ωB97M-V//ωB97X-D3(BJ) predicts that gaseous La(SMe)2 (name: bis(methanethiolato)lanthanum) (remark: not checked against measurements) has an adiabatic ionization energy of 5.17 eV. PBEsol ΔSCF on r2SCAN+rVV10 geometries predicts that a surface Mo atom (bonded to 2 O and 10 Mo, and to O of the adsorbate; 1.1 Å below the adsorbate-free surface's top heavy atom) beside intact adsorbed acetone on half-monolayer (2×1) phase of O in triply coordinated sites on Mo(110) (coverage 0.89 × 10¹⁴ cm⁻²) has a Mo 3d5/2 binding energy (referenced to the Fermi level, calibrated to one measured line) of 228.35 eV and an E_B(Mo 3d5/2) − E_B(substrate Mo 3d5/2) of 0.46 eV.